zincblende palladium monohydride was studied in anisotropic Eliashberg theory in r²SCAN, where its anisotropic Eliashberg T_c (r2SCAN) equals 0.3 K. Measurements on PdH (NaCl type, Fm-3m) find a superconducting temperature of 9 K. Within anisotropic Eliashberg theory in r²SCAN, ErNb₄C₅ in C2/m is found to have an anisotropic Eliashberg T_c (r2SCAN) of 15.3 K.